DFT results

Within GGA-PBEsol, Mo$_\text{Zr}$ in monoclinic zirconia (1 in 8) is found to have a substitution energy of 5.72 eV.
P$_\text{O}$ (site 2 of 3) in CaMg$_{3}$C$_{4}$O$_{12}$ (No. 155) (1 in 24) was studied in PBEsol+D3(BJ) (remark: doubtful: it includes the strain energy of another functional's geometry), where its substitution energy equals 7.23 eV.
Within PET-OMat-S (machine-learned potential), Cl$_\text{Te}$ (site 2 of 2) in Ga$_{8}$Te$_{2}$Se$_{5}$S (No. 1) (1 in 4) (remark: doubtful: it includes the strain energy of another functional's geometry) is found to have a substitution energy of -0.79 eV.
N$_\text{O}$ in a sheet of H$_{2}$P$_{2}$ZrO$_{6}$ (1 in 18) was studied in r²SCAN, where its substitution energy equals 5.22 eV.
Sn$_\text{Bi}$ in Fr$_{3}$Bi (No. 225) (1 in 8) was studied in r2SCAN+SOC (remark: doubtful: it includes the strain energy of another functional's geometry), where its substitution energy equals 1.62 eV.
Sr$_\text{La}$ in La$_{2}$C$_{2}$N$_{4}$O (No. 15) (1 in 8) was studied in HSE06, where its substitution energy equals 3.83 eV.
Within GGA-PBEsol, Cl$_\text{C}$ in Nb$_{2}$CN (No. 187) (1 in 8) is found to have a substitution energy of 2.59 eV.
Ga$_\text{Al}$ in Ta$_{3}$Al$_{2}$C (No. 213) (1 in 8) was studied in GGA-PBEsol, where its substitution energy equals 0.09 eV.
Ga$_\text{Cu}$ in L12 Au$_{3}$Cu (1 in 8) was studied in r²SCAN, where its substitution energy equals -0.11 eV.
Sb substituting for Sn (site 1 of 2) in MoReSn2S8 (P1) (1 in 6) was studied in r²SCAN (remark: doubtful: it includes the strain energy of another functional's geometry), where its substitution energy equals 0.60 eV.
Within PET-OMat-S (machine-learned potential), Sn$_\text{Al}$ in MoSi2-type Au$_{2}$Al (1 in 16) is found to have a substitution energy of 1.18 eV.
Within HSE06, S substituting for O (site 1 of 4) in GaNbO4 (C2/m) (1 in 24) is found to have a substitution energy of 4.15 eV.
Within r²SCAN, Ge substituting for O (site 3 of 4) in β-Sr2SiO4 (P21/c) (1 in 16) is found to have a substitution energy of 8.91 eV.
Te$_\text{Sb}$ in CsSnSb (No. 186) (1 in 8) was studied in GGA-PBEsol, where its substitution energy equals -0.08 eV.
Within GAM, Ba$_\text{La}$ in La$_{2}$Zn$_{3}$GaGe$_{4}$ (No. 21) (1 in 6) (remark: doubtful: it includes the strain energy of another functional's geometry) is found to have a substitution energy of 0.55 eV.
Within MACE-MPA-0 (machine-learned potential), V substituting for Mo (14-fold site) in Ta2Mo3 (I4/mmm) (1 in 15) is found to have a substitution energy of 0.08 eV.
Within r2SCAN+rVV10, Fe substituting for Co (next to 5 Si and 3 V) in VCo2Si3 (R3m) (1 in 8) is found to have a substitution energy of 0.85 eV.
Ga substituting for Pt in CrPtPd6 (P4/mmm) (1 in 4) was studied in SevenNet-0 (machine-learned potential), where its substitution energy equals -1.87 eV.
Pb substituting for Ag in Ag2CdSiS4 (Pmn21) (1 in 8) was studied in r2SCAN+rVV10, where its substitution energy equals 1.19 eV.
Sb substituting for Se (next to 2 Ta and 1 Zr) in Zr2TaSe6 (P-1) (1 in 24) was studied in r²SCAN (remark: doubtful: it includes the strain energy of another functional's geometry), where its substitution energy equals 1.94 eV.
Within r²SCAN, Re substituting for V in tetragonal zircon BiVO4 (I41/amd) (1 in 6) (remark: doubtful) is found to have a substitution energy of 4.93 eV.
Si substituting for Pd in B2 PdCu (Pm-3m) (1 in 16) was studied in r²SCAN, where its substitution energy equals -0.53 eV.
Within HSE06, Zn$_\text{V}$ in D022 vanadium trialuminide (No. 139) (1 in 9) is found to have a substitution energy of 2.83 eV.
Cu$_\text{Fe}$ (8-fold site) in Fe$_{6}$SnSi (No. 123) (1 in 24) was studied in BEEF-vdW (remark: doubtful: it includes the strain energy of another functional's geometry), where its substitution energy equals 0.74 eV.
Bi$_\text{Sn}$ (site 1 of 2) in Au$_{4}$Hf$_{2}$ZrSn$_{4}$ (No. 42) (1 in 12) was studied in r²SCAN, where its substitution energy equals 1.05 eV.
Within r²SCAN, Ga$_\text{Co}$ in CoTe (cobalt(II) telluride) (No. 129) (1 in 16) (remark: doubtful: it includes the strain energy of another functional's geometry) is found to have a substitution energy of 0.06 eV.
Mo$_\text{Nb}$ in BiNbO$_{4}$ (bismuth niobate) (No. 15) (1 in 4) was studied in r2SCAN+D3(BJ)-ATM, where its substitution energy equals 3.13 eV.
Within PET-OMat-S (machine-learned potential), Pt$_\text{Pd}$ (site 4 of 5) in TaFePd$_{14}$ (No. 123) (1 in 28) is found to have a substitution energy of -0.22 eV.
Cd$_\text{Zn}$ in BaLa$_{2}$ZnO$_{5}$ (No. 140) (1 in 4) was studied in MACE-MPA-0+D3(BJ) (machine-learned potential), where its substitution energy equals 1.60 eV.
Within rev-vdW-DF2, Bi substituting for Sn in HfTaSnSe6 (P3m1) (1 in 4) is found to have a substitution energy of 1.01 eV.
Within HSE06, Ga$_\text{Ge}$ in Hf$_{3}$Zr$_{2}$Ge$_{3}$ (No. 193) (1 in 12) is found to have a substitution energy of 0.57 eV.
I(Te) in stannite-type Cu₂HgSnTe₄ (1-in-16 replacement) was studied in SG4 (remark: doubtful: it includes the strain energy of another functional's geometry), where its substitution energy equals 0.16 eV.